DFT results

[SCAN] C [I4_1/amd, no. 141], B_{C} defect, under -1% of biaxial strain in the (001) plane, 1 in 32 (remark: doubtful: it includes the strain energy of another functional's geometry): substitution energy = 1.27 eV